Computed values

Within LDA, Pb$_2$BiNbO$_6$ in Pmm2 is found to have a lattice parameter a of 3.875 Å, a unit cell dimension b of 7.844 Å, a c lattice constant of 5.290 Å, a mass per unit volume of 8.389 g/cm³ and a mean nearest-neighbor separation of 2.067 Å. BaNi$_2$GeAs in Cm was studied in PBEsol, where its volume per atom equals 19.5 A^3/atom. Pb$_2$Bi$_2$Te$_5$ in Cm was studied in PBEsol, where its formation energy per atom equals -0.22 eV/atom. When Pb2Bi2Te5 (P-3m1) is measured, the formation enthalpy is -225 kJ/mol, or -0.259 eV/atom. zinc sulphide (ZnS) in P6$_3$/mmc (initial space group P63/mmc) was studied in PBE+D3(BJ), where its lattice parameter a equals 3.873 Å, its c lattice constant equals 20.26 Å, its mass per unit volume equals 3.687 g/cm³, its mean nearest-neighbor separation equals 2.248 Å and its shortest Zn nearest-neighbor distance equals 2.236 Å. In experiments on ZnS (phase not stated), the density is 4.079 g/cm³ (300 K).